First-principles data

Formula	Symmetry	Case	Functional	Remark	Result
Bi2TiWO8	C2	neutral bismuth vacancy defect (v(Bi)) (site 1 of 2), 24 atoms/cell	LDA	-	cell spin magnetic moment 1 μ_B; largest single-site spin moment (m_max) 0.294 μ_B
Pb2ZrTiO6	P4mm	neutral oxygen vacancy defect (v(O)) (next to 1 Ti), 30 atoms/cell	GGA-PBE	doubtful	cell spin magnetic moment 0.118 μ_B; largest single-site spin moment (m_max) 0.037 μ_B
hexagonal LaCl3	-	neutral lanthanum vacancy defect (v(La)), 24 atoms/cell	GGA-PBE	-	cell spin magnetic moment 3 μ_B; largest single-site spin moment (m_max) 0.367 μ_B
ZrSn2S6	-	P substituting for S (next to 1 Sn and 2 Zr) in a sheet, 8.33% P	r²SCAN	-	cell spin magnetic moment 1 μ_B; largest single-site spin moment (m_max) 0.309 μ_B
GaAlN2	P3m1	neutral Ga vacancy, 36-atom cell	revPBE+D3	doubtful	cell spin magnetic moment 3 μ_B
GeYSbTe4	-	neutral antimony vacancy defect (v(Sb)) in a sheet, 28 atoms/cell	r²SCAN	doubtful: the moment doesn't fit the electron count, so bands are partly filled on this k-mesh	cell spin magnetic moment 1.222 μ_B; largest single-site spin moment (m_max) 0.171 μ_B
MgO	R-3m	neutral lithium interstitial (Li(i)), 32-atom simulation cell, -2.4% equibiaxial strain parallel to (111)	r²SCAN	doubtful	cell spin magnetic moment 0.341 μ_B; largest single-site spin moment (m_max) 0.007 μ_B
WO3	P-421m	nitrogen replacing oxygen (N(O)) (next to 1 W), 8.33% N doping	GGA-PBEsol	-	cell spin magnetic moment 1 μ_B; largest single-site spin moment (m_max) 0.507 μ_B
ZnSnO3	R32	neutral zinc vacancy defect (v(Zn)), 40 atoms/cell	GGA-PBEsol	-	cell spin magnetic moment 2 μ_B; largest single-site spin moment (m_max) 0.201 μ_B
HfGeZrTiO8	Pm	nitrogen replacing oxygen (N(O)) (next to 1 Hf and 2 Ti), 6.25% N doping	BLYP	-	cell spin magnetic moment 0.999 μ_B; largest single-site spin moment (m_max) 0.508 μ_B
KNa3I4	Pm-3m	Te substituting for I (next to 6 Na), 1 in 16	LDA	-	cell spin magnetic moment 0.997 μ_B; largest single-site spin moment (m_max) 0.356 μ_B
Mg2Zn3O5	Imm2	nickel replacing zinc (Ni(Zn)) (site 2 of 2), 1 of 9 replaced	GGA-PBEsol	-	cell spin magnetic moment 2 μ_B; largest single-site spin moment (m_max) 1.529 μ_B
Pb3ZrTi2O9	Pmm2	nitrogen replacing oxygen (N(O)) (site 3 of 6), 1 of 18 replaced	LDA	doubtful	cell spin magnetic moment 0.935 μ_B; largest single-site spin moment (m_max) 0.401 μ_B
willemite-II Si3N4	I-43d	O substituting for N, 1 in 16	mBJ	doubtful	cell spin magnetic moment 0.250 μ_B; largest single-site spin moment (m_max) 0.016 μ_B
BiScSTe2	-	zinc replacing scandium (Zn(Sc)) in a sheet, 25% Zn doping	LAK	doubtful: the moment doesn't fit the electron count, so bands are partly filled on this k-mesh	cell spin magnetic moment 0.556 μ_B; largest single-site spin moment (m_max) 0.087 μ_B
alpha-LiH2N	-	carbon replacing nitrogen (C(N)), 25% C doping	LDA	-	cell spin magnetic moment 1 μ_B; largest single-site spin moment (m_max) 0.256 μ_B